Calculated properties

LaYRh2 (Amm2) by RPA on RPBE's orbitals, for r2SCAN's lowest face -> surface energy by the RPA 1.11 J/m²